compound  space group  functional  result
BiV5O10  P1, No. 1  r2SCAN+U  ⟨V_Bader⟩(Bi) 24.5 Å³; ⟨V_Bader⟩(V) 7.3 Å³; ⟨V_Bader⟩(O) 12.2 Å³
Sm2SCl4  C2/c  r²SCAN  ⟨V_Bader⟩(Sm) 17.1 Å³; ⟨V_Bader⟩(S) 26.4 Å³; ⟨V_Bader⟩(Cl) 27.5 Å³
post-titanite CaGe2O5  -  r²SCAN  ⟨V_Bader⟩(Ca) 11.1 Å³; ⟨V_Bader⟩(Ge) 6.6 Å³; ⟨V_Bader⟩(O) 12.5 Å³
(NH4)4HgBr6  P4/mnc, No. 128  r2SCAN+rVV10  ⟨V_Bader⟩(N) 14.9 Å³; ⟨V_Bader⟩(H) 3.0 Å³; ⟨V_Bader⟩(Hg) 23.0 Å³; ⟨V_Bader⟩(Br) 37.7 Å³
TlPt3O4  Fm-3m  r²SCAN  ⟨V_Bader⟩(Tl) 20.8 Å³; ⟨V_Bader⟩(Pt) 18.2 Å³; ⟨V_Bader⟩(O) 9.5 Å³
RbCoNbSe3  P21/m, No. 11  r²SCAN  ⟨V_Bader⟩(Rb) 27.5 Å³; ⟨V_Bader⟩(Co) 12.8 Å³; ⟨V_Bader⟩(Nb) 13.7 Å³; ⟨V_Bader⟩(Se) 30.5 Å³
Zr3Rh  I-42m, No. 121  r²SCAN  ⟨V_Bader⟩(Zr) 18.5 Å³; ⟨V_Bader⟩(Rh) 27.1 Å³
Be4WO7  F-43m, No. 216  r²SCAN  ⟨V_Bader⟩(Be) 1.4 Å³; ⟨V_Bader⟩(W) 8.4 Å³; ⟨V_Bader⟩(O) 13.4 Å³
YbPb2P2  R-3m, No. 166  r2SCAN+rVV10  ⟨V_Bader⟩(Yb) 16.1 Å³; ⟨V_Bader⟩(Pb) 30.5 Å³; ⟨V_Bader⟩(P) 27.2 Å³
Na3ScU2Te6  C2/m, No. 12  r2SCAN+rVV10  ⟨V_Bader⟩(Na) 10.1 Å³; ⟨V_Bader⟩(Sc) 12.4 Å³; ⟨V_Bader⟩(U) 24.2 Å³; ⟨V_Bader⟩(Te) 47.7 Å³
BiHg4S2Cl5  P21  r2SCAN+rVV10  ⟨V_Bader⟩(Bi) 20.3 Å³; ⟨V_Bader⟩(Hg) 26.0 Å³; ⟨V_Bader⟩(S) 26.4 Å³; ⟨V_Bader⟩(Cl) 31.3 Å³
TiICl2  P-1, No. 2  r2SCAN+U+rVV10  ⟨V_Bader⟩(Ti) 10.2 Å³; ⟨V_Bader⟩(I) 44.9 Å³; ⟨V_Bader⟩(Cl) 30.4 Å³